First-principles data

Formula & Space group & Theory & Result \\
\hline
Cs$_{2}$SbBr$_{6}$Cl & Fm$\bar{3}$m & r2SCAN+rVV10 & main component V$_{zz}$ of the EFG tensor at Cl 0.00 ×10²¹ V/m² \\
IrFeSrO$_{6}$ & P312 & r2SCAN+U & main component V$_{zz}$ of the EFG tensor at O 6.35 ×10²¹ V/m²; quadrupole asymmetry parameter for oxygen 0.20; magnitude of the O quadrupole coupling constant 3.93 MHz; maximum oxygen nuclear quadrupole resonance (NQR) frequency 1.17 MHz \\
Al$_{5}$Zn & Amm2 & r²SCAN & main component V$_{zz}$ of the EFG tensor at Zn -0.88 ×10²¹ V/m²; quadrupole asymmetry parameter for zinc 0.51; magnitude of the Zn quadrupole coupling constant 2.58 MHz; maximum zinc nuclear quadrupole resonance (NQR) frequency 0.741 MHz \\
AlNi$_{14}$Si & P4/mmm & r²SCAN & main component V$_{zz}$ of the EFG tensor at Al -0.16 ×10²¹ V/m²; quadrupole asymmetry parameter for aluminum 0.00; magnitude of the Al quadrupole coupling constant 0.575 MHz; maximum aluminum nuclear quadrupole resonance (NQR) frequency 0.172 MHz; main component V$_{zz}$ of the EFG tensor at Si -0.37 ×10²¹ V/m²; quadrupole asymmetry parameter for silicon 0.00 \\